First-principles data

## Si in Fd-3m, interstitial Ge at the perfect screw dislocation, Burgers vector 1/2⟨110⟩, line along ⟨110⟩, core structure: glide set, reconstructed with a double period, one defect per 15.4 Å of line
DFT (r2SCAN) results
remark: this method missed its lab check
dislocation binding energy for a Fermi level 0.21 eV above the valence band maximum, positive if attractive: 2.43 eV
dislocation binding energy for a Fermi level 0.57 eV above the valence band maximum, positive if attractive: 2.89 eV